Within DFT (LDA), GeSiN₂O [Cc] is found to have a mean interatomic distance between germanium and its 4 nearest neighbouring atoms of 1.801 Å.

SnGe [Iba2] was studied in DFT-r2SCAN, where its mean interatomic distance between germanium and its 4 nearest neighbouring atoms equals 2.639 Å.

Within DFT-PBEsol, Ge₂CSi₅ [Pm] is found to have a mean interatomic distance between germanium and its 4 nearest neighbouring atoms of 2.355 Å and a mean interatomic distance between carbon and its 4 nearest neighbouring atoms of 2.060 Å.

GeCSi₁₀ [Cm] was studied in DFT-PBE, where its mean interatomic distance between germanium and its 4 nearest neighbouring atoms equals 2.318 Å and its mean interatomic distance between carbon and its 4 nearest neighbouring atoms equals 2.083 Å.

Y₂Ge₂O₇ [C2/m] was studied in DFT-PBEsol, where its mean interatomic distance between germanium and its 4 nearest neighbouring atoms equals 1.758 Å.

CoNi2SiGe5 [Imm2] was studied in DFT-PBE, where its mean interatomic distance between germanium and its 4 nearest neighbouring atoms equals 2.465 Å.

Within DFT-PBE, Sn2Si6Ge5C3 [C2] is found to have a mean interatomic distance between germanium and its 4 nearest neighbouring atoms of 2.444 Å and a mean interatomic distance between carbon and its 4 nearest neighbouring atoms of 2.111 Å.

Within DFT-PBEsol, Ag₄Mg₂SiGeTe₈ [C2] is found to have a mean interatomic distance between germanium and its 4 nearest neighbouring atoms of 2.614 Å and a mean interatomic distance between silicon and its 4 nearest neighbouring atoms of 2.542 Å.

Pb2SiGeO6 [Cm] was studied in DFT (LDA), where its mean interatomic distance between germanium and its 4 nearest neighbouring atoms equals 1.754 Å and its mean interatomic distance between silicon and its 4 nearest neighbouring atoms equals 1.794 Å.

Within DFT-PBEsol, Sn4GeCSi10 [Cm] is found to have a mean interatomic distance between germanium and its 4 nearest neighbouring atoms of 2.430 Å and a mean interatomic distance between carbon and its 4 nearest neighbouring atoms of 2.117 Å.

Within DFT-PBEsol, Mg₂GeSiN₄ [Pc] is found to have a mean interatomic distance between germanium and its 4 nearest neighbouring atoms of 1.858 Å.

Within DFT-PBE, Si₂GeN₄ [P2₁/m] is found to have a mean interatomic distance between germanium and its 4 nearest neighbouring atoms of 1.846 Å and a mean interatomic distance between silicon and its 4 nearest neighbouring atoms of 1.752 Å.